formula, symmetry, functional, remark, formation energy [eV per atom]
Ag4Al, R-3m, LDA, -, 0.0
ZnB2SiO6, R-3, HSE06, doubtful: it includes the strain energy of another functional's geometry, -2.4
Ta2WMo5, I4/mmm, HSE06, -, -0.1
Sr2TeI2, R-3m, r2SCAN+D3(BJ), -, -2.1
Mn3Pt, Pm-3n, SCAN, not the ground state; doubtful: it includes the strain energy of another functional's geometry, -0.2
Sr3ZnBi2O9, P-3m1, HSE06, -, -1.7
PtCuGaMg, F-43m, MACE-MPA-0 (machine-learned potential), -, -0.5
ZrTiPd2Si2, P-4m2, vdW-DF-cx, doubtful: it includes the strain energy of another functional's geometry, -0.7